Calculated properties

compound, symmetry, system, functional, energy relative to the P21/m order with 50% unlike pairs [meV/atom]
ordered Hf₀.₅Ti₀.₅Se₂, P2₁/m, "P21/m chemical order, 25% hetero-pairs", PBE, -5.303